Q: What does r2SCAN+rVV10 give for H2O adsorbed on α-cristobalite SiO2(101) with 4.9 Cl per nm² (coverage 0.61 per nm², intact) (remark: not checked against measurements)?
A: The E_slab+ads − E_slab − E_ads,free is -0.29 eV.